Calculations on AuNi2Pd3 in P4/mmm, No. 123 with r²SCAN yield a shortest Ni–Pd bond length of 2.57 Å and a d_NN(Au–Au) of 2.77 Å.

Calculations on Ca3In2Pd6 in Im-3m, No. 229 with r²SCAN yield a shortest Pd–In bond length of 2.70 Å and a shortest Ca–Pd bond length of 2.96 Å.